DFT results

formula & symmetry & case & theory & remark & result & measured \\
\hline
Janus SnSSe & P3m1 & sheet, 3L & HSE06@PBE & - & theoretical E$_g$ (direct) 1.694 eV & - \\
WC-type NbN(11$\bar{2}$0) slab & - & d$_{slab}$ = 8.8 Å & PBEsol & - & work function 4.1 eV & NbN (phase not stated): work function = 3.92 eV \\
HfTi2ZrS8 & P2/m & - & PBE+D3(BJ) & doubtful: the gap is so narrow that the bands may be crossed or inverted & theoretical energy gap 0.1 eV & - \\
InGa4AlN6 & P3m1 & neutral In-on-Ga antisite (site 3 of 4), 36-atom cell, from the pure elements & PBE & - & defect formation enthalpy ΔH$_f$ 1.3 eV & - \\